Sr3Al2O6 (tristrontium aluminate) [I4/mmm], ε_biax = -2.4% in the (100) plane by SevenNet-0 (machine-learned potential) => strain energy E_s 8.566 meV/atom, half-trace of the in-plane stress tensor (compression negative) -4.463 GPa
Ir6ScV [P4/mmm], shear strain of +0.75% between the [100] and [001] directions by PET-OMat-S (machine-learned potential) => strain energy E_s 0.553 meV/atom, stress in shear 1.593 GPa
PS2Sc4Se [P2/m], ε_biax = -1% in the (100) plane by PET-OMat-S (machine-learned potential) => strain energy E_s 1.714 meV/atom, half-trace of the in-plane stress tensor (compression negative) -1.454 GPa
S2SeTeW2 [P3m1], ε_biax = -3% in the (0001) plane by r2SCAN+D3(BJ) => strain energy E_s 30.75 meV/atom, half-trace of the in-plane stress tensor (compression negative) -8.493 GPa
CuNbO3 [C2/m], under uniaxial strain of +0.5% in the [001] direction by PBEsol => strain energy E_s -0.056 meV/atom, tension-positive uniaxial stress 0.379 GPa
La2NaO6Ta [P21/c], +2.4% (100) biaxial strain, out-of-plane dimension fixed by PET-OMat-S (machine-learned potential) => strain energy E_s 11.32 meV/atom, half-trace of the in-plane stress tensor (compression negative) 4.927 GPa
F4HNa5 [C2/m], +1% (010) biaxial strain, out-of-plane dimension fixed by PBEsol => strain energy E_s 0.363 meV/atom, half-trace of the in-plane stress tensor (compression negative) 1.001 GPa
Cd2S2TeZn [P3m1], ε = +1.5% along [1-100], all other strain components zero by PBEsol => strain energy E_s 1.013 meV/atom, tension-positive uniaxial stress 1.115 GPa